When tmm ligand loss from adsorbed Ru(tmm)(CO)3, giving Ru(CO)3* + tmm* on Ru(10-15) precovered with 8.9 O per nm² (1.69 nm² cell, tmm: trimethylenemethane) is calculated with r²SCAN+rVV10//rev-vdW-DF2 (remark: the same calculation in rev-vdW-DF2 missed its lab check on clean surfaces' barriers; the layer has a lower arrangement that the search missed; the layer rearranges into a higher form than its reference, and a lower one may exist; the search may have missed a lower arrangement of the layer; the clean surface's value is doubtful), the coverage-induced shift of the transition-state energy from its clean-surface value, both relative to the gas phase is 2.95 eV.